DFT results

the orthorhombic silver sulphate(0 0 1) surface (terminated by 2 O, with Ag2S beneath) was studied in r²SCAN, where its displacement of surface oxygen atoms away from the middle of the slab equals 0.02 Å.
the cubic sodium hydride(1 1 0) surface [Fm-3m] (NaH-terminated, with NaH beneath) was studied in r²SCAN, where its displacement of surface hydrogen atoms away from the middle of the slab equals -0.07 Å and its displacement of surface sodium atoms away from the middle of the slab equals -0.14 Å.
the tetragonal intermetallic CoPd2Pt2(0 0 1) surface [I4/mmm] (Pd-terminated, with Pt beneath) was studied in r²SCAN, where its displacement of surface palladium atoms away from the middle of the slab equals -0.04 Å.
Within r2SCAN+U, the (101) surface of SrMnO(BO3) [Pnma] (ending in O (out of SrO3) over B, SrO2 (out of SrO3) and Sr) is found to have a displacement of surface oxygen atoms away from the middle of the slab of -0.36 Å.